Computed values

[rev-vdW-DF2] bare Co(0001), ordered monolayer of the carboxylic acid C11H5F17O2 (R-COOH → RCOO* + ½ H2, R = 1H,1H,2H,2H-perfluorodecyl), 2.72 molecules per nm², 1 per cell (remark: this kind of calculation missed its lab check): monolayer thickness (from the uncoated surface's top atom to the molecules', not counting H) = 13.0 Å